| Formula | Symmetry | Case | Method | Remark | Result |
|---|---|---|---|---|---|
| zincite (ZnO) | - | substitutional manganese impurity at the zinc site, charge +1, spin 2, about Cs symmetry, nucleus: O with 1 Mn at 1.94 Å and 3 Zn at 2.00 to 2.02 Å, 1.94 Å from the atom with the most spin | r2SCAN on HSE06 geometries | in a test radical the isotropic part was over 25% off the all-electron value | isotropic ¹⁷O hyperfine coupling a -12.4 MHz; axial ¹⁷O hyperfine coupling b (A∥ = a + 2b) 2.03 MHz |
| Li substituting for Ti in amorphous Ti42C17N41 | - | mean over sites | PBEsol on r2SCAN geometries | not checked against measurements; a learned potential made the glass | substitution energy (against bulk Li and bulk Ti) 2.46 eV |
| amorphous Y2Si2O7 | - | reaction Si-O + H2O → Si-OH + H-O of one molecule with one Si-O bond, at one 1.62 Å bond picked for a low transition state, with the attacked Si bonded to 4 O, and the leaving O to 1 Si and 2 Y at angles of 94° and 126° to the bond | transition-state theory on r2SCAN+rVV10 | not checked against measurements; a learned potential made the glass; other bonds change too; includes the molecule's move from another atom, where it may react more easily; the attacked bond doesn't fully break; no tunnelling or back reaction | log10 of the prefactor in s⁻¹ (including the zero-point term, 25 °C) 12.8; log10 of the prefactor in s⁻¹ (including the zero-point term, 400 °C) 12.8; log10 of the prefactor in s⁻¹ (including the zero-point term, 900 °C) 12.8 |
| C substituting for one Ti atom at a depth of 3.8 Å in Si/Ti-terminated Ti5Si3(0001) | - | C relaxes off the site | rev-vdW-DF2 | this method missed its lab check on pure metals | substitution energy (C taken from gaseous CH4 minus 2 H2, Ti returned to solid Ti) 5.01 eV |
| YSi | #63 | Y_Si-V_Si pair | r2SCAN + transition-state theory with r2SCAN vibrations | this method missed its lab check on diffusion in compounds; uses lower magnetic states in which it wasn't relaxed | log10 of the defect's own diffusion coefficient in cm²/s at 300 °C (along a) -30.6 |
| amorphous hydrogenated silicon carbonitride (a-SiCN:H) containing 21 at.% hydrogen (Si46N32C26H28 model) | - | reaction Si-C + NH3 → Si-NH2 + H-C of one molecule with one Si-C bond, at one 1.9 Å bond picked as typical, with the attacked Si bonded to 2 N and 2 C, and the leaving C to 2 H and 2 Si at angles of 107°, 110° and 112° to the bond | PBE0-D3(BJ) on r2SCAN+rVV10 geometries | not checked against measurements; the glass is a bond-switching model; other bonds change too; this glass's gap and easiest reactions may be those of defects | energy of the molecule beside the bond before it reacts (relative to the free gas and the empty glass) 1.58 eV |
| HfSiO4 | #141 | vacant hafnium site, net spin 1 μB at charge +1 and 0 μB at charge 0 | DFT (r2SCAN) | from an extrapolated curve; such values missed their lab check | relaxation energy (charge +1, from the geometry of charge 0) 0.71 eV; Huang Rhys factor (charge +1, from the geometry of charge 0) 18 |
| Al8Mo3 | #12 | 0.2 at.% excess Mo, cell with β = 101° | PBEsol + dilute-defect thermodynamics | the same calculation in r2SCAN missed its lab check on diffusion in compounds; a lower path may exist | effective activation energy at 300 °C of diffusion by the Mo vacancy, formation plus migration (along c) 7.11 eV; effective activation energy at 300 °C of diffusion by the Al antisite-vacancy pair, formation plus migration (along c) 11.49 eV; effective activation energy at 300 °C of diffusion by the Mo antisite-vacancy pair, formation plus migration (along c) 2.84 eV; effective activation energy at 300 °C of diffusion by the divacancy, formation plus migration (along c) 7.52 eV; effective activation energy at 300 °C of diffusion by the Mo interstitial, formation plus migration (along c) 4.92 eV |
| isolated neutral Na–Ni atom pair | - | lowest electronic state found, the interaction energy over the bare nuclei's repulsion | scalar-relativistic r2SCAN | not checked against measurements | screening function (1.6 Å apart) 0.000930; screening function (1.8 Å apart) 0.000240; screening function (2 Å apart) -0.000252; screening function (2.2 Å apart) -0.000552 |
| single-silanol-terminated (101) surface of α-cristobalite SiO2 with a hydroxyl density of 4.9 nm⁻² | - | etch step (*O)2SiF2 + H2(g) → (*O)SiHF2 + *OH (H2 breaking the Si-O back bond; once the site has reacted with 1 HF), 1.63 nm² cell | r2SCAN+rVV10 | this method missed its lab check on barriers | activation barrier (from the adsorbed state) 2.29 eV; transition-state energy (relative to the separated reactants) 2.20 eV; reverse barrier 1.27 eV |
| In-Ga-Zn oxide (amorphous, 1:2:1 metal atomic ratio) | - | In atom (bonded to 5 O; 3.00 Å from the defect) at an O vacancy (charge +2; the missing O was bonded to 2 In and 1 Ga; nearest metals In at 2.4 Å, Ga at 2.6 Å, Ga at 2.8 Å, In at 3.0 Å and Ga at 3.2 Å) | HSE06 on r2SCAN geometries | such values missed their lab check, which had only other elements; a learned potential made the glass | quadrupole coupling C_Q of ¹¹⁵In -316 MHz |
| the gas-phase dissociation InHCl2 → InHCl + Cl | - | - | PBE0-D3(BJ)//ωB97X-D3(BJ) | not checked against measurements | bond dissociation energy at 0 K 3.86 eV |
| diamond cubic Si | Fd-3m | interstitial Ru, charge -1, spin 1/2, about D2d symmetry, nucleus: Ru with 10 Si at 2.44 to 2.73 Å, part of the defect and with the most spin | DD-PBE0 on HSE06 geometries | not checked against measurements | quadrupole coupling eQVzz/h of ¹⁰¹Ru -71.7 MHz |
| wurtzite GaN | P63mc | P on N's site, in its lowest form at each charge | DFT (r2SCAN) | one charge would lose its carrier to a band; not checked against measurements | transition level above valence band (+1/0) -0.01 eV; pressure coefficient of the transition level's height above the valence band (+1/0) -1 meV/GPa; pressure coefficient of the transition level's depth below the conduction band (+1/0) 36 meV/GPa |
| the gas-phase reaction Ti(NMe2)3(OSiH3) → Ti(NMe2)3 + OSiH3 | - | - | ωB97M(2)//PBE0-D3(BJ) | not checked against measurements | bond dissociation enthalpy at 298 K 532.6 kJ/mol |
| reaction MoH2(EtCp)2(g) + 14 H2O2(g) → Mo(s) + 14 CO2(g) + 24 H2(g) | - | - | rev-vdW-DF2 | this method missed its lab check, putting depositions too far uphill | electronic reaction energy -34.37 eV; reaction free energy with each gas at 1 bar (200 °C) -51.77 eV; reaction free energy with each gas at 1 bar (300 °C) -54.47 eV; reaction free energy with each gas at 1 bar (400 °C) -57.21 eV |
| gaseous MoO2(OH)⁻ | - | singlet, anion of: hydroxodioxomolybdenum | B2GP-PLYP-D3(BJ)//ωB97X-D3(BJ) | - | electronic energy of the triplet relative to the singlet 0.32 eV |
| In-Ga-Zn oxide (amorphous, 1:3:2 metal atomic ratio) | - | O atom (bonded to 2 In, 1 Ga and 1 Zn at 1.87 to 2.36 Å), defect-free, quenched sample 5 | r2SCAN with semicore states | such values missed their lab check; a learned potential made the glass | quadrupole coupling C_Q of ¹⁷O -2.84 MHz |
| bare Rh(111) surface | - | Si atom (bonded to 4 O) of intact adsorbed Si(OEt)4, coverage 1.01 per nm² | r2SCAN ΔSCF on r2SCAN+rVV10 geometries | not checked against measurements | initial-state part of the Si 2p3/2 shift (relative to Si bonded to 4 O in gaseous Si(OEt)4, after adding the adsorbate-free surface's work function) 2.72 eV |
| free-standing (-111) slab of monoclinic (P21/c) ZrO2 with 5 cation layers | - | with 5 H2O taken up on each face per 44 Å² cell | PBEsol on r2SCAN+rVV10 geometries | the same calculation in r2SCAN+rVV10 missed its lab check | surface energy (mean of both faces, relative to the crystal and free H2O at 0 K) -0.82 J/m²; energy change from the bare film (per H2O taken up, negative if favorable) -1.055 eV |
| LaMg4Cu | P-62m | r2SCAN structure | r2SCAN + Boltzmann transport with a constant mean free path | this method missed its lab check; so anisotropic that a polycrystal's value can lie far from the mean | apparent carrier density from the size of the mean Hall coefficient at 295 K 1.67 ×10²² cm⁻³; Hall mobility at 295 K per nm of mean free path 1.95 cm²/(V s) |
| the Ta-terminated rock-salt TaN(111) / CsCl-type RuAl(110) junction | - | listed from the bottom up, matched at 12:8 surface cells, strained by up to 2.2%, each crystal's close-packed rows turned from the last one's by 8° | DFT (r2SCAN) | this method missed its lab check; an idealized interface; it has moments that may be an artifact | work of adhesion (between the lower TaN and the upper RuAl) 5.17 J/m² |
| pristine Ru(0001) | - | reaction BuNH2 → C4H10N* + H* (by C-H scission; BuNH2 = butylamine), 1.01 nm² cell, gas at 10 Pa | transition-state theory on rev-vdW-DF2//r2SCAN+rVV10 | this method missed its lab check on sticking probabilities | Arrhenius activation energy of the reaction from the adsorbed state (250 °C) 0.47 eV; log10 of the rate constant of the reaction from the adsorbed state in s⁻¹ (250 °C) 8.2; log10 of the reverse rate constant in s⁻¹ (250 °C) 6.0; log10 of the reaction probability per collision (250 °C) 0.0 |
| amorphous InGaZnO4 generated with a cooling rate of 3 K/ps | - | O atom (bonded to 1 Ga and 2 Zn at 1.79 to 1.95 Å), defect-free, quenched sample 4 | LAK on r2SCAN geometries | such values missed their lab check; a learned potential made the glass | quadrupole coupling C_Q of ¹⁷O 3.26 MHz |
| K_i in amorphous Si4O5N2 | - | charge +1, mean over cells | DFT (r2SCAN) | a learned potential made the glass | Bader charge of K (at the start of migration) 0.90 e; net spin moment (at the start of migration) 0 μB; distance from K to its nearest atom (at the start of migration) 2.71 Å; strain energy of the glass (at the start of migration) 0.21 eV |
| substitutional In atom in the top layer of Cu(111) | - | - | rev-vdW-DF2 | this method missed its lab check on pure metals | substitution energy (In taken from gaseous InH3 minus 3/2 H2, Cu returned to solid Cu) -2.82 eV; segregation energy (from the like site 4.1 Å deep, negative if this site is favored) -1.16 eV |
| In-Ga-Zn oxide (amorphous, 2:1:1 metal atomic ratio) | - | O atom (bonded to 3 In; 3.23 Å from the defect) at interstitial H (charge -1; as a hydroxyl; nearest metals Zn at 2.4 Å, Ga at 2.9 Å, In at 2.9 Å, In at 2.9 Å and In at 3.0 Å) | HSE06 on r2SCAN geometries | such values missed their lab check; a learned potential made the glass; it may ionize in a larger cell; metals trap two of the electrons, and in HSE06 such forms are almost never as stable as charge +1; the sign means little, as η is near 1 | quadrupole coupling C_Q of ¹⁷O 4.71 MHz |
| AlN(0001) with 3/4 ML NH2 and 1/4 ML NH3 on the top-layer Al atoms | - | reaction N-H* + SiMe3(NMe2) → N-SiMe3* + HNMe2 (SiMe3(NMe2) = (dimethylamino)trimethylsilane), 1.00 nm² cell, gas at 10 Pa | transition-state theory on HSE06-D3(BJ)//r2SCAN+rVV10 | not checked against measurements; the polar slab has an unscreened field | Arrhenius activation energy of desorption of the gaseous product (250 °C) 0.34 eV; log10 of the rate constant of desorption of the gaseous product in s⁻¹ (250 °C) 12.4 |
| loss of Cl⁻ from CoHCl2 on gas-phase electron attachment to leave neutral CoHCl | - | - | r2SCAN-D4//ωB97X-D3(BJ) | not checked against measurements | thermochemical threshold energy at 0 K -0.29 eV |
| adsorbed Ru monomer on TiN(111) precovered with one monolayer of F in the positions of the next N atoms | - | - | transition-state theory on r2SCAN+rVV10 | this method missed its lab check on barriers; an idealized termination | rate per path of hopping in the easiest direction (25 °C) 1.4e-06 s⁻¹; rate per path of hopping in the easiest direction (100 °C) 0.0075 s⁻¹; rate per path of hopping in the easiest direction (250 °C) 140 s⁻¹; rate per path of hopping in the easiest direction (400 °C) 32000 s⁻¹ |
| isolated neutral Zn–Y atom pair | - | lowest electronic state found, spin-unrestricted | scalar-relativistic r2SCAN | - | net number of unpaired spins (1.2 Å apart) 3; net number of unpaired spins (1.3 Å apart) 3; net number of unpaired spins (1.4 Å apart) 3; net number of unpaired spins (1.5 Å apart) 3; net number of unpaired spins (1.6 Å apart) 3; net number of unpaired spins (1.8 Å apart) 3 |
| RhAl | #221 | boron trapped by the rhodium vacancy | PBEsol on rescaled r2SCAN geometries | not checked against measurements | log10 of the vacancies per host atom needed to trap half of the B (100 °C) -21.5; log10 of the vacancies per host atom needed to trap half of the B (400 °C) -12.4; log10 of the vacancies per host atom needed to trap half of the B (800 °C) -8.2 |